{"formula": "Ba-Mg-Pt-Zn compound Ba2Mg2PtZn5", "sg": "P4mm, No. 99", "xc": "DFT-r2SCAN", "net magnetic moment [μB per atom]": 0.0}